According to PBE0, HgCd$_3$S$_2$Se$_2$ (space group Pmm2) (constrained to the HgMg$_3$S$_2$Se$_2$ lattice) has a calculated band gap of 2.01 eV.